Simulation summary

Within r2SCAN, MgScIrCu (F-43m) is found to have an elastic stiffness coefficient c44 of 66.78 GPa, a Voigt-Reuss-Hill Poisson ratio ν_VRH of 0.344, a polycrystalline P-wave velocity of 4.636 km/s, a S-wave velocity of the polycrystalline material of 2.259 km/s and a θD from the mean sound velocity of 300.6 K.

hexagonal Y3Sc3RhSi2 (yttrium scandium rhodium silicide) (P-62m) was studied in PET-MAD-S 1.6 (machine-learned potential), where its elastic stiffness coefficient c44 equals 50.42 GPa, its Voigt-Reuss-Hill Poisson ratio ν_VRH equals 0.274, its polycrystalline P-wave velocity equals 5.197 km/s, its S-wave velocity of the polycrystalline material equals 2.900 km/s and its θD from the mean sound velocity equals 340.7 K.

Within PET-MAD-S 1.6 (machine-learned potential), tetragonal Cd-Sc-Ag compound CdSc3Ag2 (P4/mmm) is found to have an elastic stiffness coefficient c44 of 50.30 GPa, a Voigt-Reuss-Hill Poisson ratio ν_VRH of 0.292, a polycrystalline P-wave velocity of 4.457 km/s, a S-wave velocity of the polycrystalline material of 2.415 km/s and a θD from the mean sound velocity of 292.6 K.

Within WC, cubic Ba-La compound Ba3La (Fm-3m) is found to have an elastic stiffness coefficient c44 of 15.54 GPa, a Voigt-Reuss-Hill Poisson ratio ν_VRH of 0.197, a polycrystalline P-wave velocity of 2.502 km/s, a S-wave velocity of the polycrystalline material of 1.537 km/s and a θD from the mean sound velocity of 139.5 K.

rhombohedral In2GaP3 (indium gallium phosphide) (R3) was studied in PET-OMat-S (machine-learned potential), where its elastic stiffness coefficient c44 equals 30.29 GPa, its Voigt-Reuss-Hill Poisson ratio ν_VRH equals 0.258, its hardness (Vickers, empirical estimate) equals 5.405 GPa, its polycrystalline P-wave velocity equals 4.978 km/s, its S-wave velocity of the polycrystalline material equals 2.842 km/s and its θD from the mean sound velocity equals 323.8 K.

BaCd5 (P6/mmm) was studied in PET-OMat-S (machine-learned potential), where its elastic stiffness coefficient c44 equals 15.73 GPa, its Voigt-Reuss-Hill Poisson ratio ν_VRH equals 0.357, its polycrystalline P-wave velocity equals 2.596 km/s, its S-wave velocity of the polycrystalline material equals 1.224 km/s and its θD from the mean sound velocity equals 136.2 K.

Within PET-MAD-S 1.6 (machine-learned potential), tetragonal Sr-La-Ga compound SrLaGa4 (I-4m2) is found to have an elastic stiffness coefficient c44 of 34.26 GPa and a Voigt-Reuss-Hill Poisson ratio ν_VRH of 0.243.

Within Stillinger-Weber (force field), trigonal Cd2HgSe2Te (P3m1) is found to have an elastic stiffness coefficient c44 of 21.08 GPa, a Voigt-Reuss-Hill Poisson ratio ν_VRH of 0.296, a polycrystalline P-wave velocity of 3.436 km/s, a S-wave velocity of the polycrystalline material of 1.850 km/s and a θD from the mean sound velocity of 198.7 K.

tetragonal Eu-Mg-In compound EuMg6In2 (P4/mmm) was studied in PBEsol, where its elastic stiffness coefficient c44 equals 26.40 GPa, its maximum spin magnetic moment on a single atom equals 6.869 μ_B, its Voigt-Reuss-Hill Poisson ratio ν_VRH equals 0.294, its polycrystalline P-wave velocity equals 4.015 km/s, its S-wave velocity of the polycrystalline material equals 2.168 km/s and its θD from the mean sound velocity equals 247.5 K.

Within PET-MAD-S 1.6 (machine-learned potential), tetragonal Sr-Zn compound Sr2Zn (I4/mcm) is found to have an elastic stiffness coefficient c44 of 5.49 GPa, a Voigt-Reuss-Hill Poisson ratio ν_VRH of 0.253, a polycrystalline P-wave velocity of 2.696 km/s, a S-wave velocity of the polycrystalline material of 1.550 km/s and a θD from the mean sound velocity of 151.2 K.

Ca2MgNBi (P4/mmm) was studied in PET-OMAD-S (machine-learned potential), where its elastic stiffness coefficient c44 equals 65.13 GPa, its Voigt-Reuss-Hill Poisson ratio ν_VRH equals 0.183, its polycrystalline P-wave velocity equals 5.001 km/s, its S-wave velocity of the polycrystalline material equals 3.115 km/s and its θD from the mean sound velocity equals 371.7 K.

Within PET-MAD-S 1.6 (machine-learned potential), Rh3Cd (P63/mmc) is found to have an elastic stiffness coefficient c44 of 45.26 GPa, a Voigt-Reuss-Hill Poisson ratio ν_VRH of 0.442, a polycrystalline P-wave velocity of 4.269 km/s, a S-wave velocity of the polycrystalline material of 1.373 km/s and a θD from the mean sound velocity of 188.6 K.

trigonal La-Zn compound La2Zn3 (P-3m1) was studied in PBEsol, where its elastic stiffness coefficient c44 equals 35.88 GPa, its Drude plasma energy ħω_p averaged over directions equals 3.717 eV, its in-plane Drude plasma frequency equals 3.498 eV, its ρ0λ averaged over transport directions equals 16.53 10⁻¹⁶ Ω m², its ab-plane ρ × λ equals 17.22 10⁻¹⁶ Ω m² and its ρλ product along [001] equals 15.31 10⁻¹⁶ Ω m².

Within MACE-MPA-0 (machine-learned potential), tetragonal SrGaScS4 (strontium gallium scandium sulfide) (P4/nbm) is found to have an elastic stiffness coefficient c44 of 7.17 GPa, a Voigt-Reuss-Hill Poisson ratio ν_VRH of 0.307, a polycrystalline P-wave velocity of 3.651 km/s, a S-wave velocity of the polycrystalline material of 1.925 km/s and a θD from the mean sound velocity of 217.2 K.

tetragonal Rh-Pd-Zn compound Rh2PdZn3 (P4/mmm) was studied in PET-OMat-S (machine-learned potential), where its elastic stiffness coefficient c44 equals 87.73 GPa, its Voigt-Reuss-Hill Poisson ratio ν_VRH equals 0.313, its polycrystalline P-wave velocity equals 4.943 km/s, its S-wave velocity of the polycrystalline material equals 2.578 km/s and its θD from the mean sound velocity equals 356.3 K.

hexagonal Sc-Ni-Sn compound ScNiSn (P63mc) was studied in PET-OMat-S (machine-learned potential), where its elastic stiffness coefficient c44 equals 53.89 GPa, its Voigt-Reuss-Hill Poisson ratio ν_VRH equals 0.293, its polycrystalline P-wave velocity equals 4.813 km/s, its S-wave velocity of the polycrystalline material equals 2.602 km/s and its θD from the mean sound velocity equals 327.3 K.